First-principles data

At the optB88-vdW level, a tantalum dopant on a hafnium site (Ta_Hf) in HfRu3C (Pm-3m) (1 in 8) shows a N(E) within ~0.4 eV of E_F of 0.339 states/eV per atom.

At the HSE06 level, LaY2ScIn4 (R-3m) shows a N(E) within ~0.4 eV of E_F of 0.507 states/eV per atom.

According to revTPSS, LaPtGe2 (P21/m) has a N(E) within ~0.4 eV of E_F of 0.396 states/eV per atom.

According to r2SCAN+SOC, RhPt2Zn (Cmmm) has a N(E) within ~0.4 eV of E_F of 0.723 states/eV per atom.

At the PBEsol level, a ruthenium dopant on a zirconium site (Ru_Zr) (8-fold site) in Mn5Si3-type Zr5Si3 (5% Ru) shows a N(E) within ~0.4 eV of E_F of 0.591 states/eV per atom.

According to r2SCAN, an antimony dopant on a silicon site (Sb_Si) (site 7 of 11) in Si11C3 (Cm) (1 in 33) has a N(E) within ~0.4 eV of E_F of 0.141 states/eV per atom.

According to r2SCAN+rVV10, a nickel dopant on a rhodium site (Ni_Rh) in Zr2NbRh (P4/mmm) (1 in 8) has a N(E) within ~0.4 eV of E_F of 0.925 states/eV per atom.

According to HSE06, antiperovskite MgCo3C has a N(E) within ~0.4 eV of E_F of 0.495 states/eV per atom, a spin polarization around the Fermi energy of -74.65 % and a maximum atom-resolved spin moment of 1.886 Bohr magnetons.

According to HISS, Co substituting for Mn in MnB (Cmcm) (1 in 12) has a N(E) within ~0.4 eV of E_F of 0.254 states/eV per atom, a spin polarization around the Fermi energy of -7.82 %, a net spin magnetisation per cell of 37.66 Bohr magnetons and a maximum atom-resolved spin moment of 3.638 Bohr magnetons.

According to HISS, a cobalt substitutional (Co_Rh) in rhodium (1 in 27) has a N(E) within ~0.4 eV of E_F of 0.527 states/eV per atom, a spin polarization around the Fermi energy of 16.26 %, a net spin magnetisation per cell of 6.371 Bohr magnetons and a maximum atom-resolved spin moment of 2.471 Bohr magnetons.

According to HSE06+D3(BJ), Nb9Bi2S16 (C2/m) (far pair) has a N(E) within ~0.4 eV of E_F of 0.383 states/eV per atom.

According to r2SCAN+SOC, an antimony dopant on a chromium site (Sb_Cr) in A15 trichromium silicide (1 in 24) has a N(E) within ~0.4 eV of E_F of 0.702 states/eV per atom.

At the r2SCAN+SOC level, a germanium dopant on a gallium site (Ge_Ga) in ScZn2Ga (P4/mmm) (12.5% Ge) shows a N(E) within ~0.4 eV of E_F of 0.470 states/eV per atom.

At the HSE06 level, Pt2Ag (I4/mmm) shows a N(E) within ~0.4 eV of E_F of 0.786 states/eV per atom.

According to HSE06, the neutral boron interstitial (B_i) in Ba2Pd3AgSb4 (P-4m2) (30-atom cell) has a N(E) within ~0.4 eV of E_F of 0.304 states/eV per atom.

According to rMS-RPBEl, Pd2P (P31m) has a N(E) within ~0.4 eV of E_F of 0.508 states/eV per atom.